Calculated properties

rhombohedral CdZnS2(11-20) slab in R3m, #160, 3.9 Å thin film by DFT (LDA) => surface energy 0.45 J/m2
trigonal PtSTe in P3m1, #156, Cl_Te defect, sublattice concentration 1/9 by DFT-PBEsol => density of states within about 0.4 eV of the Fermi level 0.313 states/eV per atom
tetragonal CoCuAl2(110) slab in P4/mmm, #123, 10.1 Å thin film by PET-OMat-S (machine-learned potential) => surface energy 1.54 J/m2
rhombohedral Ag4Bi4Se7S in R3m, #160, neutral Se_Bi defect (next to 1 S and 5 Se), periodic cell with 32 atoms by DFT-PBEsol => mean outward shift of the defect site's first shell of neighbours -0.056 Å, largest shift of a host atom 0.405 Å